DFT results

PBEsol on r²SCAN geometries gives V on Ta's site in TiTaN2 (I41/amd) (an ordered alloy) a magnetic moment on the V atom of 0 μ_B.
optB86b-vdW on r²SCAN geometries predicts that V on Os's site in OsAl (Pm-3m) has a magnetic moment on the V atom of 0.28 μ_B.
r²SCAN predicts that vacancy-mediated migration of vanadium in Ti₂N (P4₂/mnm, No. 136) (on Ti's site, paired with a vacancy of Ti) has a magnetic moment of V in the lowest-energy state of 0 μ_B, a ground-state relaxation volume of -5.8 Å^3 and a closest V-N contact in the lowest-energy structure of 2.02 angstrom.